We ran PW91 on the (11-20) surface of Cd2HgS2Te [P3m1] (8.6 Å film) and found that its electron affinity (EA) is 4.38 eV.
We ran PBE0@PBE on an isolated sheet of SnPtS4 [C2/m] (thickness 1 layer) and found that its electron affinity (EA) is 4.34 eV.
We ran PBE+D4 on the (11-20) surface of wurtzite InP [P63mc] (8.4 Å film) and found that its electron affinity (EA) is 3.88 eV. When InP (cubic, F-43m) is measured, the electron affinity is 4.4 eV.
We ran DFT-LDA on a (10-10)-oriented surface of 2H-SiC [P63mc] (8.0 Å layer with hydrogen surface passivation) and found that its electron affinity (EA) is 2.27 eV.
We ran DFT-LDA on a (11-20)-oriented surface of ordered Hg0.5Zn0.5Te [R3m] (8.8 Å thick) and found that its electron affinity (EA) is 4.14 eV.
When a (11-20)-oriented surface of SnSi2Ge3 [P3m1] (6.1 Å layer with hydrogen surface passivation) is calculated with DFT (PBEsol), the electron affinity (EA) is 3.28 eV.
When the (11-20) surface of Sn3Ge2Si [P3m1] (8.6 Å film, hydrogen-capped) is calculated with DFT (PBEsol), the electron affinity (EA) is 3.79 eV.
When the (110) surface of LiPS3 [C2/m] (11.3 Å film) is calculated with PBE0@PBE, the electron affinity (EA) is 3.55 eV.
We ran r2SCAN+D4 on an isolated sheet of ordered InTe0.5Se0.5 (remark: doubtful) and found that its electron affinity (EA) is 4.07 eV.
We ran DFT (PBEsol) on Si_P in a sheet of P (1 of 32 replaced) and found that its electron affinity (EA) is 4.98 eV.
We ran DFT (PBEsol) on the (001) surface of rutile HfO2 [P42/mnm] (4.8 Å film) and found that its electron affinity (EA) is 2.22 eV. As measured, HfO2 (phase not stated) has an electron affinity of 2.7 eV.
We ran DFT (PBE) on a (11-20)-oriented surface of GaAl3N3P [P3m1] (8.3 Å thick) and found that its electron affinity (EA) is 3.92 eV.